Simulation summary

K2HfTeO6 [Fm-3m, no. 225], +2.4% uniaxial strain parallel to [001] / r²SCAN / energy difference ΔE with respect to the unstrained lattice 7.707 meV/atom / axial stress under uniaxial loading (tensile positive) 7.702 GPa
ordered Sn1.5Ge1.5C2 [R3m, no. 160] / PET-OMat-S (machine-learned potential) (remark: without LO-TO splitting) / maximum zone-center phonon frequency (no LO-TO splitting) 850 cm⁻¹
Cd3SSeTe [Cm, no. 8] / HISS+SOC / average electron effective mass 0.13 m0
ordered MgSe0.125S0.125Te0.75 [Pm, no. 6] / GGA-PBEsol / calculated minimum direct energy gap 2.343 eV
Y4Ir2AgAuC2 [I4/mmm, no. 139] / PBEsol+SOC / heat of formation -0.64 eV per atom
ordered SnS0.4Se0.4Te0.2 [R3m, no. 160], (10-10) plane strained biaxially by +1.2% / GGA-PBEsol / energy difference ΔE with respect to the unstrained lattice 1.963 meV/atom / ⟨σ_∥⟩ (tension positive) 0.980 GPa
ordered Al0.6Ga0.4Sb0.4As0.6 [Cm, no. 8], (001) plane strained biaxially by +1%, remaining dimensions unchanged / HISS / calculated energy band gap 1.74 eV
YGaN2 [P-4m2, no. 115], +1% uniaxial strain parallel to [100] / GGA-PBEsol / volume per atom 14.5 Å³ per atom
B2PSb [R3m], +0.5% uniaxial strain along [0001] / PET-OMat-S+D3(BJ) (machine-learned potential) / lattice thermal conductivity at 300 K, averaged over x, y and z 108.6 W/mK / phonon thermal conductivity perpendicular to the c-axis at 300 K 140.2 W/mK / directionally averaged lattice thermal conductivity at 300 K without isotope scattering 126.5 W/mK
B19′ NiTi, applied [100]–[010] shear of +3.6% / PET-OMat-S (machine-learned potential) / energy difference ΔE with respect to the unstrained lattice 4.298 meV/atom / shear stress 2.761 GPa
A15 Nb3Pt [Pm-3n, no. 223] / GGA-PBEsol / DOS within ~0.2 eV of E_F 1.264 states/eV per atom / isotropic shear modulus μ (Hill approximation) 89.17 GPa / E_VRH 236.3 GPa / elastic stiffness coefficient c11 410.1 GPa / elastic stiffness coefficient c12 132.1 GPa / elastic stiffness coefficient c44 65.73 GPa
PbGeP2 [I-42d], on the lattice of CdGeP2 / r²SCAN (remark: without LO-TO splitting) / maximum zone-center phonon frequency (no LO-TO splitting) 442 cm⁻¹
AlB2-type NbB2 [P6/mmm], +0.8% biaxial strain in the (10-10) plane / PBEsol+SOC / calculated energy band gap 0.00 eV [measured: unstrained NbB2 (AlB2 type, P6/mmm): band gap 0 eV (a metal, no gap)]
NiAs-type AlAs [P63/mmc], +2.4% biaxial strain in the (0001) plane / GFN1-xTB (tight binding) (remark: doubtful: it relaxed to a cell whose proportions differ from the given one's by over 8%) / lowest zone-center optical phonon frequency (negative if imaginary) 115.9 cm⁻¹
Fr5CuO2Se [P4/mmm], on the lattice of Fr5CuO2Po / HSE06 / calculated energy band gap 1.43 eV
wurtzite CdS [P63mc, no. 186], applied [0001]–[1-100] shear of +0.75% / DSH / calculated energy band gap 2.58 eV [measured: unstrained CdS (P63mc): band gap 2.42 eV (bulk)]